alpha-Al<sub>2</sub>O<sub>3</sub> (R-3c, No. 167), interstitial Co (Co<sub>i</sub>), charge 0, spin 1/2, about C1 symmetry, nucleus: Co with 4 O at 1.91 to 2.24 Å and 1 Al at 2.07 Å, part of the defect and with the most spin by PBEsol on HSE06 geometries (remark: this charge is never the stable one) → net spin on the atom (in its Voronoi cell) 0.981 electrons
H-covered InN(0001)-2×2 with N adatoms, reaction GaH(g) → GaH* (adsorption of a growth species), 1.30 nm² cell by rev-vdW-DF2//r²SCAN+rVV10 (remark: not checked against measurements; a bond of the slab itself opens) → adsorption energy (negative if bound) -2.24 eV
Pd diffusion along the Σ7 (21-30)[0001] symmetric tilt grain boundary in hcp Ru by RPBE (remark: the same calculation in r2SCAN missed its lab check; may depend on the cell's width) → migration barrier of the Pd interstitial or interstitialcy (along [4-510]) 3.42 eV
aqueous-phase Si–Si bond scission by water (aided by NH<sub>3</sub>) in the SiF<sub>3</sub>-SiH<sub>3</sub> cluster model of Si, plus 3 explicit H2O, etchant conc. 1 M, proceeding associatively by ωB97M-V/SMD//B3LYP-D4 (remark: this method missed its lab check) → Gibbs energy barrier at 25 °C (largest rise from the reactants or any minimum reached first) 74.5 kJ/mol, log10 of the Eyring rate per bond in s⁻¹ (25 °C, 1 mol/L of etchant) -0.3, log10 of the second-order Eyring rate constant per bond in L mol⁻¹ s⁻¹ (25 °C, dilute limit) 5.2
wurtzite GaN (P6<sub>3</sub>mc, No. 186), interstitial Na (Na<sub>i</sub>), charge state +1 by r²SCAN → on-site force constant of Na (softest direction) 11.9 eV/Å², on-site force constant of Na (intermediate direction) 17.4 eV/Å², on-site force constant of Na (stiffest direction) 17.4 eV/Å²
reaction N<sub>2</sub>H<sub>4</sub>* → 2 NH<sub>2</sub>* on Rh(211) precovered with 1.7 (EtCp) per nm², cell cross-section 1.78 nm^2 by rev-vdW-DF2 → N-N distance in the transition state (breaking bond) 1.84 Å, magnitude of the transition state's imaginary frequency (rigid slab) 381 cm-1, net Bader charge on the adsorbate in the transition state -0.04 e, zero-point correction to the forward barrier -0.10 eV
amorphous indium gallium zinc oxide with an atomic ratio of In:Ga:Zn = 1:2:1, In atom (bonded to 6 O at 2.12 to 2.28 Å), no defects, quench #7 by HSE06 on r²SCAN geometries (remark: such values missed their lab check, which had only other elements; a learned potential made the glass) → quadrupole coupling C_Q of ¹¹⁵In 146 MHz
Si<sub>3</sub>H<sub>8</sub>(ad) → SiH<sub>3</sub>SiHSiH<sub>3</sub>(ad) + H(ad) on RuSi(110) (CsCl prototype, Ru/Si-terminated) with CO precoverage 6.2 nm⁻², cell cross-section 0.97 nm^2 by RPBE//rev-vdW-DF2 (remark: not checked against measurements; it may split as it lands; an adsorbed state may be short-lived) → reaction energy (each species adsorbed separately) 0.26 eV